Task: estimate the HSE06 result for tetragonal MoRuAg in I4mm.
Answer: theoretical band gap 0.00 eV

Task: estimate the PBEsol result for TiNbSb in I4/mmm.
Answer: theoretical band gap 0.00 eV